Simulation summary

When the aqueous cleavage of the Si-N bond of SiF3-NHSiH3 (a cluster model of silicon nitride) by acid hydrolysis with H3O⁺ (6 further explicit waters, etchant at 1 mol/L, associative path) is calculated with ωB97M-V/SMD//B3LYP-D4 (remark: this method missed its lab check), the electronic energy of the third intermediate relative to the separated reactants (adduct) is -84.8 kJ/mol and the electronic energy of the product complex relative to the separated reactants is -101.2 kJ/mol.